DFT results

Task: estimate the DFT-r2SCAN result for Sc replacing Au in B11 TiAu (1 in every 16 substituted).
Answer: DOS near E_F (about ±0.4 eV) 0.673 states/eV per atom

Task: estimate the DFT-r2SCAN result for C replacing N in Hf3ZrN (Pm-3m) (1 in every 8 substituted).
Answer: DOS near E_F (about ±0.4 eV) 0.852 states/eV per atom

Q: What does DFT-HSE06 give for Ti3Ni2AgAl15 (Cm)?
A: The DOS near E_F (about ±0.4 eV) is 0.365 states/eV per atom and the mixing enthalpy with respect to R3m TiNiAl5 and R3m TiAgAl5 is 11.08 meV per atom.

Task: estimate the r2SCAN+rVV10 result for Cu substituting for Al (site 3 of 3) in TiAl2 (Cmmm) (1 in 24).
Answer: DOS near E_F (about ±0.4 eV) 0.471 states/eV per atom

Task: estimate the DFT-r2SCAN result for Ga2AlAs3 (F222).
Answer: DOS near E_F (about ±0.4 eV) 0.323 states/eV per atom

Q: What does DFT-HSE06 give for Hf4Bi2AsP (P-3m1)?
A: The DOS near E_F (about ±0.4 eV) is 0.228 states/eV per atom.

Task: estimate the DFT-PBEsol result for FeNi3S4 (P-43m).
Answer: DOS near E_F (about ±0.4 eV) 0.678 states/eV per atom, spin polarisation near the Fermi level 22.73 % and maximum atom-resolved spin moment 0.660 μB

Q: What does DFT-HSE06 give for a neutral P vacancy (site 2 of 2) in Zr4P3S (R-3m) (32-atom cell)?
A: The DOS near E_F (about ±0.4 eV) is 0.424 states/eV per atom.

Task: estimate the DFT-HSE06 result for a neutral C interstitial in Hf3Co4Ge4 (Immm) (simulation box of 33 atoms).
Answer: DOS near E_F (about ±0.4 eV) 0.353 states/eV per atom

Q: What does mBEEF give for Mg3Y3Au2Ga (P-62m)?
A: The DOS near E_F (about ±0.4 eV) is 0.612 states/eV per atom.

Q: What does TM give for Sn replacing Mg in MgZr2N3 (Pnma) (1 in every 8 substituted)?
A: The DOS near E_F (about ±0.4 eV) is 0.180 states/eV per atom.

Task: estimate the OFR2 result for Pb replacing Al (14-fold site) in PtNi2Al3 (P4/mmm) (1 in every 12 substituted).
Answer: DOS near E_F (about ±0.4 eV) 0.400 states/eV per atom

Q: What does HSE12s give for Ga3AlN3As (Cm)?
A: The DOS near E_F (about ±0.4 eV) is 0.039 states/eV per atom.

Task: estimate the WC result for Fe6CoPd (R-3m).
Answer: DOS near E_F (about ±0.4 eV) 0.889 states/eV per atom, spin polarisation near the Fermi level -30.20 % and maximum atom-resolved spin moment 2.687 μB

Task: estimate the DFT-HSE06 result for Hf replacing Zr (site 1 of 2) in Zr3N2 (C2/m) (1 in every 21 substituted).
Answer: DOS near E_F (about ±0.4 eV) 0.327 states/eV per atom

Task: estimate the DFT-r2SCAN result for Ti4Co3NiSi4 (Pm).
Answer: DOS near E_F (about ±0.4 eV) 0.708 states/eV per atom and mixing enthalpy with respect to Pnma TiCoSi and Pnma TiNiSi 6.579 meV per atom

Task: estimate the DFT-HSE06 result for a neutral Sc-on-Rh antisite defect (next to 6 Ga, 6 Rh and 2 Sc) in ScRh4Ga3 (Pmmm) (simulation box of 32 atoms).
Answer: DOS near E_F (about ±0.4 eV) 0.249 states/eV per atom

Task: estimate the DFT-PBEsol result for Pb replacing Al in IrCuAl2 (Fm-3m) (1 in every 16 substituted).
Answer: DOS near E_F (about ±0.4 eV) 0.379 states/eV per atom

Task: estimate the optPBE-vdW result for a neutral vacant Al site in VCr2AlB4 (Pmmm) (simulation box of 32 atoms).
Answer: DOS near E_F (about ±0.4 eV) 0.517 states/eV per atom

Q: What does DFT-PBEsol give for Ge substituting for Bi in Sr5Bi3 (P63/mcm) (1 in 12)?
A: The DOS near E_F (about ±0.4 eV) is 0.318 states/eV per atom.

Q: What does HSE06+D3(BJ) give for Pt5Se9Te (P3m1)?
A: The DOS near E_F (about ±0.4 eV) is 0.176 states/eV per atom.

Q: What does rev-vdW-DF2 give for Pt3Cu16Au2Zn3 (C2) (far pair)?
A: The DOS near E_F (about ±0.4 eV) is 0.343 states/eV per atom.

Task: estimate the DFT-PBEsol result for Ni3In (Pm-3m).
Answer: DOS near E_F (about ±0.4 eV) 1.141 states/eV per atom, spin polarisation near the Fermi level -27.79 % and maximum atom-resolved spin moment 0.247 μB

Task: estimate the r2SCAN+D3(BJ) result for Nb3SnS8 (Cm) (remark: doubtful: the average over energy may be far from the value at the Fermi level itself, and can even change the other way).
Answer: DOS near E_F (about ±0.4 eV) 0.584 states/eV per atom